{"formula": "orthorhombic LaY2O4", "sg": "Cmcm", "xc": "r2SCAN", "θD from the mean sound velocity [K]": 468.7}
{"formula": "triclinic AgAu5In4Sb4", "sg": "P-1", "case": "at a pressure of 1.5 GPa", "xc": "r2SCAN", "V/N [A^3/atom]": 23.7}
{"formula": "half-Heusler YNiBi", "case": "(001) plane strained biaxially by -2%", "xc": "r2SCAN", "strain energy [meV/atom]": 12.22, "⟨σ∥⟩ (tension positive) [GPa]": -4.482}
{"formula": "Nb16CuPt", "sg": "Cmmm", "case": "+0.8% biaxial strain in the (010) plane", "xc": "r2SCAN", "N(E) within ~0.4 eV of EF [states/eV per atom]": 0.949, "strain energy [meV/atom]": 1.439, "⟨σ∥⟩ (tension positive) [GPa]": 1.574}
{"formula": "trigonal Cs2NiTeO6", "sg": "P-3m1", "xc": "DD-RSH-CAM", "calculated bandgap energy [eV]": 5.08}
{"formula": "cubic CaNi3O4", "sg": "Pm-3n", "xc": "rigid-ion Morse (force field)", "V/N [A^3/atom]": 11.6}
{"formula": "tetragonal SrMnSn", "sg": "P4/nmm", "xc": "HSEsol", "magnetic moment [Bohr magnetons per atom]": 0.00}
{"formula": "hexagonal ScPtNiGa", "sg": "P6_3mc", "xc": "PET-OMat-S (machine-learned potential)", "V/N [A^3/atom]": 16.1}
{"formula": "rhombohedral Fe6IrGa", "sg": "R-3m", "xc": "PBEsol+SOC", "N(E) within ~0.2 eV of EF [states/eV per atom]": 0.812, "maximum spin magnetic moment on a single atom [Bohr magnetons]": 2.545, "magnitude of the largest atomic orbital magnetic moment [Bohr magnetons]": 0.117}
{"formula": "orthorhombic Ag2GeSiTe4", "sg": "Fmm2", "xc": "PBEsol", "N(E) within ~0.4 eV of EF [states/eV per atom]": 0.141}
{"formula": "zircon-type LuVO4", "case": "(001) plane strained biaxially by +3%", "xc": "PBEsol", "me* [m_0]": 1.13}
{"formula": "monoclinic PdNi4", "sg": "C2/m", "xc": "BEEF-vdW", "N(E) within ~0.2 eV of EF [states/eV per atom]": 1.630, "spin polarization around the Fermi energy [%]": -81.39, "maximum spin magnetic moment on a single atom [Bohr magnetons]": 0.683}
{"formula": "normal spinel MgAl2O4", "case": "(110) plane strained biaxially by -1.5%", "xc": "TASK", "remark": "doubtful", "hole conductivity effective mass (directional harmonic mean) [m_0]": 1.590}
{"formula": "tetragonal FeSn5", "sg": "I4/mcm", "xc": "LDA", "remark": "doubtful: it includes the strain energy of another functional's geometry", "formation enthalpy [eV atom⁻¹]": 0.11}
{"formula": "trigonal BaAt2", "sg": "P-3m1", "xc": "r2SCAN+D3(BJ)", "incompressibility [GPa]": 10}
{"formula": "tetragonal Ac2HfN2Te2", "sg": "I4/mmm", "xc": "PBEsol", "lowest zone-centre optic mode frequency (negative when imaginary) [cm^-1]": 25.02, "energy at which optical absorption first reaches 10 per micrometre [eV]": 1.734, "reflectivity at 589 nm [%]": 36.19, "real part of the complex refractive index at 589 nm": 3.818, "extinction coefficient at 589 nm": 0.849, "real part of the complex refractive index at 193 nm": 1.765}
{"formula": "tetragonal Zr2FeIr2CoGa2", "sg": "P-4m2", "xc": "PBEsol", "magnetic moment [Bohr magnetons per atom]": 0.10}
{"formula": "gamma-H4NI", "xc": "HSE06+D3(BJ)", "calculated direct gap Eg,dir [eV]": 4.846}
{"formula": "orthorhombic CrV2CN2", "sg": "Fmmm", "xc": "PBEsol", "formation enthalpy [eV atom⁻¹]": -0.75}
{"formula": "defect chalcopyrite HgGa2Se4", "sg": "I-4", "case": "+3% [001] uniaxial strain, lateral dimensions fixed", "xc": "PET-OMat-S (machine-learned potential)", "strain energy [meV/atom]": 3.630, "σ (uniaxial, tension positive) [GPa]": 1.407}
{"formula": "rhombohedral ZnSc2SnO6", "sg": "R3", "xc": "MACE-MPA-0 (machine-learned potential)", "elastic stiffness constant C44 [GPa]": 52.99, "Poisson's ratio from the Hill-averaged bulk and shear moduli": 0.316, "polycrystalline longitudinal sound velocity [km s⁻¹]": 6.598, "transverse wave speed cT in a polycrystalline solid [km s⁻¹]": 3.420, "θD from the mean sound velocity [K]": 497.6}
{"formula": "6H-ZnS", "xc": "LDA", "calculated bandgap energy [eV]": 1.84, "lab value": "band gap = 3.84 eV (6H)"}
{"formula": "TaMoC2", "sg": "P-6m2", "xc": "MN15-L", "N(E) within ~0.2 eV of EF [states/eV per atom]": 0.486, "mean carrier speed at the Fermi energy [10⁵ m/s]": 3.786}
{"formula": "tetragonal Ru3Co2", "sg": "I4/mmm", "case": "+2.4% [001] uniaxial strain, lateral dimensions fixed", "xc": "HSEsol", "calculated bandgap energy [eV]": 0.00}